Computed values

NbWSe₄ (space group P6̄m2), +3.6% biaxial strain in the (0001) plane
functional: rev-vdW-DF2
calculated E_gap: 0.00 eV

Ga₃PAs₂ (space group I4̄m2)
functional: GFN1-xTB (tight binding)
volume per atom: 23.5 Å³ per atom

SnGe₃S₂Se₂ (space group Imm2), at 1 GPa
functional: MACE-MPA-0 (machine-learned potential)
volume per atom: 22.9 Å³ per atom

CoCu (space group P6₃/mmc)
functional: PBEsol
volume per atom: 10.9 Å³ per atom

SnGe₂O₆ (space group C222)
functional: PBEsol
formation energy from the elements: -1.52 eV per atom

SiC₃ (space group R3m), +1.5% biaxial strain in the (0001) plane, other dimensions held
functional: PBE
calculated minimum vertical band gap: 3.145 eV

LaIr₃Si₂ (space group P6/mmm), -3% biaxial strain in the (0001) plane, other dimensions held
functional: r2SCAN
remark: doubtful
DOS within ~0.2 eV of EF: 0.308 states/eV per atom

monoclinic BaBiO₃ (space group C2/m)
functional: revTPSS
formation energy from the elements: -1.91 eV per atom